{"compound": "YPdAuIn", "space_group": "F-43m", "system": "neutral Au-on-Pd antisite, 32-atom cell", "method": "r²SCAN", "average outward relaxation of the first-neighbor shell around the defect [Å]": 0.023, "maximum host-atom displacement [Å]": 0.040}
{"compound": "Ga4N3As", "space_group": "#6", "system": "neutral V_N (site 4 of 6), 32-atom cell", "method": "r²SCAN", "average outward relaxation of the first-neighbor shell around the defect [Å]": -0.064, "maximum host-atom displacement [Å]": 0.347}
{"compound": "YTi2Al4", "space_group": "#139", "system": "neutral V_Ti, 28-atom cell", "method": "r²SCAN", "average outward relaxation of the first-neighbor shell around the defect [Å]": -0.011, "maximum host-atom displacement [Å]": 0.068}
{"compound": "Ba4AgGe", "space_group": "C2/c", "system": "neutral Ge-on-Ag antisite, 24-atom cell", "method": "PBEsol", "average outward relaxation of the first-neighbor shell around the defect [Å]": -0.094, "maximum host-atom displacement [Å]": 0.261}
{"compound": "InGa6P2As5", "space_group": "#8", "system": "neutral V_Ga (site 6 of 6), 42-atom cell", "method": "r²SCAN", "average outward relaxation of the first-neighbor shell around the defect [Å]": -0.229, "maximum host-atom displacement [Å]": 0.249}
{"compound": "Li3Tl", "space_group": "Fm-3m", "system": "neutral Li vacancy (next to 8 Li), 32-atom cell", "method": "r²SCAN", "average outward relaxation of the first-neighbor shell around the defect [Å]": -0.137, "maximum host-atom displacement [Å]": 0.137}
{"compound": "Zr3C2Sn", "space_group": "#194", "system": "neutral V_C, 36-atom cell", "method": "r²SCAN", "average outward relaxation of the first-neighbor shell around the defect [Å]": 0.080, "maximum host-atom displacement [Å]": 0.091}
{"compound": "Sc2AgGa", "space_group": "#123", "system": "neutral Ag_Ga, 32-atom cell", "method": "r²SCAN", "average outward relaxation of the first-neighbor shell around the defect [Å]": 0.030, "maximum host-atom displacement [Å]": 0.042}
{"compound": "ZnAl2SnO6", "space_group": "#146", "system": "neutral V_Al (site 1 of 2), 40-atom cell", "method": "r²SCAN", "average outward relaxation of the first-neighbor shell around the defect [Å]": 0.193, "maximum host-atom displacement [Å]": 0.354}
{"compound": "Mg6ZnIn2", "space_group": "#189", "system": "neutral V_In, 27-atom cell", "method": "r²SCAN", "average outward relaxation of the first-neighbor shell around the defect [Å]": -0.047, "maximum host-atom displacement [Å]": 0.129}
{"compound": "Mg2WRh3", "space_group": "#123", "system": "neutral V_Mg, 24-atom cell", "method": "r²SCAN", "average outward relaxation of the first-neighbor shell around the defect [Å]": -0.061, "maximum host-atom displacement [Å]": 0.144}
{"compound": "hP16-WB3", "system": "neutral V_W (site 2 of 2), 48-atom cell", "method": "r²SCAN", "average outward relaxation of the first-neighbor shell around the defect [Å]": -0.022, "maximum host-atom displacement [Å]": 0.035}